DFT results

Q: What does r2SCAN+D3(BJ)-ATM+SOC give for tetragonal InPd2Th2(100) surface in P4/mbm (thickness t = 11.7 Å)?
A: The work function Φ is 3.16 eV.

Task: estimate the DFT-r2SCAN result for a neutral Ge vacancy (VGe) in hexagonal Co3GaGe2 in P6/mmm (36-atom host supercell).
Answer: N(E) within ~0.4 eV of EF 0.620 states/eV per atom, near-EF spin polarization -31.00 % and largest on-site spin moment 1.489 Bohr magnetons

Task: estimate the DFT-PBEsol result for hexagonal IrNi5 in P-62m.
Answer: elastic tensor component C13 160.3 GPa, elastic tensor component C33 422.1 GPa, elastic tensor component C44 67.08 GPa, largest on-site spin moment 0.723 Bohr magnetons, polycrystalline Poisson's ratio ν (Hill average) 0.333 and longitudinal sound velocity vl (polycrystalline) 5.533 km/s

Q: What does DFT-HSE06 give for monoclinic Cu2MnRb2Te4(001) surface in C2/m (thickness t = 9.6 Å)?
A: The largest on-site spin moment is 4.341 Bohr magnetons.

Task: estimate the rMS-RPBEl result for trigonal Au2Ge2ScY(11-20) surface in P3m1 (thickness t = 6.5 Å).
Answer: work function Φ 4.13 eV

Task: estimate the DFT-r2SCAN result for a Bi-for-Mo substitution (BiMo) in tetragonal HfMoO4 in I4_1/amd (substitution level 1/4).
Answer: net spin magnetic moment per cell 5 Bohr magnetons and largest on-site spin moment 1.268 Bohr magnetons

Q: What does PET-OMat-S (machine-learned potential) give for orthorhombic GaIn2P2Sb(010) surface in Imm2 (thickness t = 6.3 Å)?
A: The surface energy is 0.60 J/m².

Q: What does DFT-r2SCAN give for trigonal O4TiZr7 in P3m1?
A: The N(E) within ~0.4 eV of EF is 0.341 states/eV per atom and the alloy formation enthalpy from the P-3m1 parent compounds Ti2O and Zr2O is 24.38 meV per atom.

Q: What does DFT-r2SCAN give for hexagonal AsMn2Sb(11-20) surface in P-6m2 (thickness t = 5.6 Å)?
A: The work function Φ is 4.49 eV.

Task: estimate the r2SCAN+D3(BJ) result for monoclinic HfTe8Ti2Zr in C2/m.
Answer: mean atomic volume 28.9 Å^3/atom

Q: What does SCAN give for tetragonal Al2LaSc in P4/mmm?
A: The N(E) within ~0.4 eV of EF is 0.556 states/eV per atom.

Q: What does WC give for trigonal GeSe3Sn2(11-20) surface in P3m1 (thickness t = 8.2 Å) (remark: doubtful: it includes the strain energy of another functional's geometry)?
A: The surface energy is 0.37 J/m².